Calculated properties

With r2SCAN+rVV10//rev-vdW-DF2, we obtain for an adlayer of CO on Al/Cu-terminated η2-CuAl(001) (axes b < c < a) (in-plane cell area 1.23 nm²) (remark: not checked against measurements) a ΔE_ads per adsorbate (mean, 0.8 nm^-2, negative = exothermic) of -0.79 eV, a ΔE_ads per adsorbate (mean, 4.1 nm^-2, negative = exothermic) of -0.77 eV, a ΔE_ads per adsorbate (mean, 5.7 nm^-2, negative = exothermic) of -0.77 eV, a ΔE_ads per adsorbate (mean, 8.1 nm^-2, negative = exothermic) of -0.77 eV, a ΔE_ads per adsorbate (mean, 9.7 nm^-2, negative = exothermic) of -0.77 eV and a ΔE_ads per adsorbate (mean, 12.2 nm^-2, negative = exothermic) of -0.68 eV.
With RPBE//rev-vdW-DF2, we obtain for CO overlayer on Rh(100) (in-plane cell area 1.16 nm²) a ΔE_ads per adsorbate (mean, 12.0 nm^-2, negative = exothermic) of -1.27 eV and a ΔE_ads per adsorbate (mean, 13.8 nm^-2, negative = exothermic) of -1.11 eV.
Calculations on an adlayer of AlF on Al-terminated D023-ZrAl₃(110) (in-plane cell area 1.47 nm²) with rev-vdW-DF2 (remark: not checked against measurements) yield a ΔE_ads per adsorbate (mean, 0.7 nm^-2, negative = exothermic) of -1.64 eV, a ΔE_ads per adsorbate (mean, 10.2 nm^-2, negative = exothermic) of -1.93 eV, a ΔE_ads per adsorbate (mean, 12.2 nm^-2, negative = exothermic) of -1.84 eV, a ΔE_ads per adsorbate (mean, 12.9 nm^-2, negative = exothermic) of -1.81 eV and a ΔE_ads per adsorbate (mean, 13.6 nm^-2, negative = exothermic) of -1.77 eV.